Computed values

compound  space group  case  functional  remark  result
theta-Al2O3  -  silicon on the aluminum site adjacent to hafnium on the aluminum site (Si_Al–Hf_Al), charge +1, spin 1/2, on the Al site with 4 O at a mean 1.77 Å and the Al site with 6 O at a mean 1.93 Å, about Cs symmetry, nucleus: O with 2 Al at 1.76 to 1.81 Å and 1 Hf at 2.04 Å, 2.04 Å from the atom with the most spin, mean of 2 alike  DD-PBE0 on HSE06 geometries  this charge is never the stable one  isotropic ¹⁷O hyperfine coupling a -26.8 MHz; axial ¹⁷O hyperfine coupling b (A∥ = a + 2b) -8.36 MHz; quadrupole coupling eQVzz/h of ¹⁷O -1.39 MHz; net spin on the atom (in its Voronoi cell) 0.078 electrons
monoclinic HfO2  P21/c  S on O's site next to interstitial H, charge 0, spin 1/2, on the O site with 3 Hf at a mean 2.08 Å, about C1 symmetry, nucleus: O with 3 Hf at 2.05 to 2.11 Å and 1 H at 2.31 Å, 2.31 Å from the atom with the most spin  DD-PBE0 on HSE06 geometries  this charge is never the stable one  isotropic ¹⁷O hyperfine coupling a -5.00 MHz; axial ¹⁷O hyperfine coupling b (A∥ = a + 2b) -2.88 MHz; quadrupole coupling eQVzz/h of ¹⁷O -0.87 MHz; net spin on the atom (in its Voronoi cell) 0.019 electrons
baddeleyite (ZrO2)  -  palladium on the zirconium site (Pd_Zr), charge +2, spin 1, about C1 symmetry, nucleus: O with 3 Zr at 2.06 to 2.14 Å, 4.75 Å from the atom with the most spin  HSE06 hybrid DFT  a lower, rearranged state exists  isotropic ¹⁷O hyperfine coupling a -4.44 MHz; axial ¹⁷O hyperfine coupling b (A∥ = a + 2b) -5.50 MHz; net spin on the atom (in its Voronoi cell) 0.064 electrons; net s spin on the atom (in its PAW sphere) 0.002 electrons; net p spin on the atom (in its PAW sphere) 0.057 electrons